Computed values

According to r2SCAN+rVV10, CsLuMgSe3 [Cmcm] has a calculated band gap of 2.8 eV.
According to r2SCAN+rVV10, LaHfIr2(010) [Cmcm] has a surface energy of 0.9 J/m2.
At the DFT (r2SCAN) level, Ba2Pd2As [Immm] shows a net magnetic moment of 0.0 μB/atom.
According to DFT (r2SCAN), Mg2Sn [P-62m] has a net magnetic moment of 0.0 μB/atom.
At the RPBE level, ReFeP(210) [Pnma] shows an adsorption energy of H by RPBE of -0.61 eV, an adsorption energy of OH by RPBE of -0.55 eV and an adsorption energy of H less that of OH by RPBE of -0.06 eV.
According to r2SCAN+rVV10, SrB4N4Te [P2_1/m] has a density of 3.50 g/cm³, an energy above competing phases of 55 meV/atom and a cohesive energy of 6.36 eV/atom.
According to DFT (r2SCAN), alpha-Dy2S3 has a shear modulus of 46 GPa and a Young's modulus of 118 GPa.
According to r2SCAN+rVV10, BiGaO3 [R-3] has a binding energy of a hydrogen-like donor of 211.77 meV, an orbital radius of a hydrogen-like donor of 3.6 Å and a static permittivity that screens a point charge of 9.7.
At the DFT (r2SCAN) level, AuTh2N2 [I4/mmm] shows a net magnetic moment of 0.0 μB/atom.
According to our DFT code (PBEsol), SiC: 4H-SiC with 4 C added and 1 Si removed, in charge state −2, structure fe3915 has an energy from the start of 0.53 eV.
According to DFT (r2SCAN), YNiBC(110) [P4/nmm] (no spin) has a surface energy of 1.6 J/m2.
According to hybrid DFT (HSE06), threefold vacancy beside Ti in HfO2 at Δμ(O) = −3.7 eV (remark: Fermi level 2 eV below the conduction edge) has a formation energy of 1.95 eV.
At the r2SCAN+rVV10 level, LaAuSb2 [P4/nmm] shows a formation energy of -0.9 eV/atom.
According to rev-vdW-DF2, PdAu2TiO6 [C2/m] has a calculated band gap of 0.4 eV.
At the VASP (PBEsol) level, CdTe doped with arsenic (10^17.3 cm⁻³) and chlorine (10^16.8 cm⁻³) at a growth temperature of 420 °C and an anion share of 0.2 shows a log10 of the holes per cm³ of 17.07, an acceptor level of 0.0498 eV, a log10 of the solubility per cm³ of 18.65 and a supersaturation of -0.0948 eV.
At the r2SCAN+rVV10 level, AcInTe2(110) [Fm-3m] shows a surface energy of 0.5 J/m2.
According to DFT (r2SCAN), PdAgZn2 [Fm-3m] has a formation energy of -0.3 eV/atom.
At the DD-r2SCANH with spin-orbit coupling level, RbBr2F [P63/mmc] shows a calculated band gap of 4.8 eV.
At the DFT code (r2SCAN) level, sodium-doped SnS with a dopant concentration of 10^19.6 cm⁻³, grown at 700 °C and anion share 0.8 shows a log10 of the holes per cm³ of 20.34, an acceptor level of 0.00141 eV, a log10 of the solubility per cm³ of 20.76 and a supersaturation of -0.390 eV.
At the the study of a defect (r2SCAN, against HSE06's band edges, with one trapped carrier's self-interaction removed) level, Li on Mg's site in MgHgO2 [R-3m] shows a defect's formation energy in mid-gap, under the growth that favours it of 1.49 eV.
According to DFT (r2SCAN), Zr3Co2RuSb3 [P3m1] has a formation energy of -0.7 eV/atom.
According to DFT (r2SCAN), NaTaN2 [R-3m] has a bulk modulus of 147 GPa.
According to DFT (r2SCAN), BaLa3Pr2Ni6(001) [P2_1/m] (no spin) has a work function of 2.1 eV.
At the GW (G₀W₀@r2SCAN) level, IrBO3 [R-3c] (start: r²SCAN) shows a calculated band gap of 3.5 eV.